Calculated properties

With r²SCAN+rVV10, we obtain for the band of the Si-O stretch of OH bonded to Hf and Si (mixed with the torsion of OH bonded to Si; 2 modes per cell) at the reacting site before the step Hf-O-H* + SiH3(NiPr2) → Hf-O-SiH3* + HNiPr2 (earlier: HfCl4 binds at O-H and loses Cl as HCl, then H2O replaces the grafted group's Cl with OH, releasing HCl (three times)) on α-cristobalite SiO2(101) with 4.9 single silanols per nm² (1.6 nm² cell) (remark: not checked against measurements) an infrared band strength per cell for out-of-plane polarisation of 44 km/mol.

Calculations on the band of the antisymmetric C-H stretch of CH3 bonded to N (the higher in wavenumber of 2 such; 2 modes per cell) at the reacting site after the step N-Hf(NH2)(NMe2)2* + NH3 → N-Hf(NH2)2(NMe2)* + HNMe2 (earlier: Hf(NMe2)4 binds at N-H and loses NMe2 as HNMe2, then NH3 replaces the grafted group's NMe2 with NH2, releasing HNMe2) on β-Si3N4(0001) (NH2: 6.0 nm⁻², NH: 6.0 nm⁻²) (in-plane cell area of 1.5 nm²) with DFT (PBEsol) (remark: not checked against measurements; another conformer than in r2SCAN+rVV10; the product may have lower forms) yield an infrared band strength per cell for out-of-plane polarisation of 3.9 km/mol.

Calculations on the band of the C-C stretch of CH bonded to two C (mixed with the bend of CH bonded to two C; the highest in wavenumber of 3 such; one mode per cell) at the reacting site after the step Si-H* + CoCp2 → Si-C5H5* + CoH(C5H5) on H-saturated Si(100)-2×1 (two H per dimer, one on each Si) (in-plane cell area of 1.2 nm²) with DFT (PBEsol) (remark: not checked against measurements; the product may have lower forms; rough, from few k-points) yield an infrared intensity per cell, sum of the two in-plane polarizations of 3.2 km/mol.

With rev-vdW-DF2, we obtain for the band of the bend of OH bonded to two Al (the 4th highest in wavenumber of 4 such; one mode per cell) at the reacting site before the step Ru(chd)(CO)3 → Ru(chd)(CO)2* + CO (chd = 1,3-cyclohexadiene) on hydroxylated α-Al2O3(0001) (15.3 bridging OH/nm²) (in-plane cell area of 1.4 nm²) (remark: not checked against measurements; less sure, as it couples to atoms that were held) an infrared band strength per cell for out-of-plane polarisation of 5.1 km/mol.